Simulation summary

DFT (r2SCAN) run on CaNi2Al5 (Immm), (001) surface, no spin finished: specific surface energy = 1.42 J/m^2